the reactant complex of the gas-phase oxidative addition Co(CH2CHCH2)(CO)2 + SiH2Cl2 → Co(CH2CHCH2)(SiH2Cl)Cl(CO)2, singlet | ωB97X-D3(BJ) | Si-Cl distance (bond that the reaction breaks) 2.09 Å | Si-Cl Mayer bond order (bond that the reaction breaks) 1.07 | Co-Si distance (bond that the reaction forms) 2.22 Å | Co-Si Mayer bond order (bond that the reaction forms) 0.78 | Co-Cl distance (bond that the reaction forms) 3.51 Å | Co-Cl Mayer bond order (bond that the reaction forms) 0.04
a-In–Ga–Zn–O with cation ratio In:Ga:Zn = 1:3:6, O atom (bonded to 1 Ga and 2 Zn; to 1 Ga and 3 Zn without the defect; 2.97 Å from the defect) at interstitial H (charge +1; as a hydroxyl; nearest metals Zn at 2.5 Å, Zn at 2.7 Å, In at 2.7 Å, Zn at 2.7 Å and Ga at 2.8 Å) | HSE06 on r2SCAN geometries (remark: such values missed their lab check; a learned potential made the glass; includes a lasting rearrangement of the glass) | quadrupole coupling C_Q of ¹⁷O 3.98 MHz
the gas-phase reaction AlClF2 → AlClF + F | rev-vdW-DF2//PBE0-D3(BJ) (remark: not checked against measurements) | reaction enthalpy at 298 K 640.8 kJ/mol
amorphous In-Ga-Zn oxide (In:Ga:Zn = 2:3:1), O atom (bonded to 4 In; 2.88 Å from the defect) at an O vacancy holding one H (charge +1; as H on metal; the missing O was bonded to 2 In, 1 Ga and 1 Zn; nearest metals Ga at 1.8 Å, In at 2.1 Å, Zn at 2.5 Å, In at 2.5 Å and In at 3.6 Å) | HSE06 on r2SCAN geometries (remark: such values missed their lab check; a learned potential made the glass) | quadrupole coupling C_Q of ¹⁷O -2.46 MHz